hydroxylated (101) face of α-cristobalite SiO2 with 4.9 OH nm⁻² present as single silanols, band of the rock of CH3 bonded to Si (the highest in wavenumber of 3 such; 3 modes per cell) at the reacting site before the step O-SiMe3* + InMe3 → O-InMe2* + SiMe4 (earlier: SiMe3(NMe2) binds at O-H and loses NMe2 as HNMe2), 1.6 nm² per periodic cell
functional: r2SCAN+rVV10
proportion of the band due to the named motion: 69 %

NH2/NH-terminated β-Si3N4(0001) (6.0 NH2 nm⁻², 6.0 NH nm⁻²), band of the bend of CH bonded to two C and Ru (mixed with the wag of CH2 bonded to two C; the 3rd highest in wavenumber of 7 such; 2 modes per cell) at the reacting site after the step Ru(chd)(CO)3 → Ru(chd)(CO)2* + CO (chd = 1,3-cyclohexadiene), 1.5 nm² per periodic cell
functional: r2SCAN+rVV10
remark: the product may have lower forms
proportion of the band due to the named motion: 65 %